Computed values

Within SOGGA, SrTiB4 (P6/mmm) is found to have a computed band gap of 0.00 eV.